Calculated properties

Calculations on Ba4N2ClF (space group R-3m) with r2SCAN+rVV10 shifted to the HSE06 gap yield an ordinary-ray index of refraction at a wavelength of 589 nm of 2.42 and a refractive index at 589 nm for light polarized along c of 2.38. Calculations on AgCoZr₂ (space group P4/mmm) with r2SCAN meta-GGA yield a V/N of 18.3 Å³ per atom. Calculations on MnSnO3 (space group R3c) with r2SCAN+U yield a net spin moment of 0.00 Bohr magnetons per atom. Calculations on SnMn₃N antiperovskite with r2SCAN meta-GGA yield an elastic shear modulus of 59.4 GPa, a Young's modulus E of 146 GPa, a Poisson ratio (ν) of 0.23, a ρ_calc of 7.24 g/cm³, a bulk modulus (K) of 90.1 GPa and a universal anisotropy factor A_U of 0.18. With r2SCAN meta-GGA, we obtain for CaSr₂Ba₉ (space group P4/mmm) a volume scaling exponent of the magnetic moment of 0.12 and a bulk modulus (K) of 9.7 GPa. With r2SCAN meta-GGA, we obtain for InAg₅La₆ (space group Cmmm) an absorption cross section per unit volume of a small sphere in water from 400 to 700 nm of 25 μm²/μm³ and an absorption cross section per unit volume of a small sphere in water from 700 to 1350 nm of 6.5 μm²/μm³. With r2SCAN meta-GGA, we obtain for Sn₂Au₉Sr (space group R-3m) a Sr 4d projected DOS at the Fermi level (states/eV per Sr atom) of 0.28, an Au 5d projected DOS at the Fermi level (states/eV per Au atom) of 0.074, a Sn 5s projected DOS at the Fermi level (states/eV per Sn atom) of 0.090 and a Sn 5p projected DOS at the Fermi level (states/eV per Sn atom) of 0.54. With r2SCAN+U, we obtain for GaFe₈Zn₃O₁₆ (space group Pm) an elastic stiffness constant C11 of 280 GPa, an elastic stiffness constant C12 of 114 GPa, an elastic stiffness constant C13 of 150 GPa, an elastic stiffness constant C22 of 299 GPa, an elastic stiffness constant C23 of 148 GPa and an elastic stiffness constant C33 of 263 GPa. With r2SCAN meta-GGA, we obtain for NbCa₅N₄F₂ (space group Amm2) an elastic shear modulus of 34.0 GPa, a Young's modulus E of 88.1 GPa, a Poisson ratio (ν) of 0.29, a ρ_calc of 3.32 g/cm³, a bulk modulus (K) of 70.9 GPa and a universal anisotropy factor A_U of 0.79. Calculations on C₁₄H₁₁N₂O₁₁Tb (space group P-1) with r2SCAN+rVV10 yield a Bader partial charge averaged over N sites of -1.32 e, a Bader partial charge averaged over H sites of 0.45 e, a Bader partial charge averaged over Tb sites of 2.30 e, a Bader partial charge averaged over C sites of 0.66 e and a Bader partial charge averaged over O sites of -1.26 e. With r2SCAN meta-GGA, we obtain for Ti₃GeN₂ (space group P6₃/mmc) (remark: metallic, and in good metals electrons carry most of the heat) an electronic heat conductivity λ_e at 300 K by the Wiedemann–Franz–Lorenz law of 17 W/(m K), a ratio of bulk modulus to shear modulus of 1.69, a longitudinal elastic wave velocity (v_l) of 8.04 km s⁻¹, a transverse speed of sound of 4.62 km s⁻¹, an average acoustic velocity of 5.13 km s⁻¹, a θ_Debye of 675 K and an amorphous limit of the lattice thermal conductivity of 1.9 W/(m K). Calculations on Ti₈CN₂ (space group C2/m) with r2SCAN meta-GGA yield an elastic stiffness constant C11 of 325 GPa, an elastic stiffness constant C12 of 89.0 GPa, an elastic stiffness constant C13 of 101 GPa, an elastic stiffness constant C22 of 342 GPa, an elastic stiffness constant C23 of 102 GPa and an elastic stiffness constant C33 of 260 GPa. With GW (G₀W₀@r2SCAN), we obtain for half-Heusler RhTiSb a computed smallest direct gap of 1.93 eV, a Z(VBM) of 0.71, a QP weight at the CBM of 0.68, a computed band-gap energy (incl. SOC) of 1.09 eV and a computed SOC-corrected minimum direct gap of 1.91 eV. Calculations on Fe3O2F4 (space group C2/m) with r2SCAN+U yield an elastic shear modulus of 54.4 GPa, a Young's modulus E of 144 GPa, a Poisson ratio (ν) of 0.33, a ρ_calc of 4.47 g/cm³, a bulk modulus (K) of 139 GPa and a universal anisotropy factor A_U of 1.5. With r2SCAN+rVV10, we obtain for LiBC₂O₄F₂·2H₂O (space group P2₁/c) a linear pressure coefficient of E_g of -62.8 meV/GPa, a computed dE_g/d ln V of 1.25 eV, a computed logarithmic volume derivative of the minimum direct bandgap of 1.25 eV and a bulk modulus (K) of 19.9 GPa. With r2SCAN+rVV10, we obtain for Ba2ZrSe4 (space group P21/m) an electron effective mass m* of 0.77 m_0.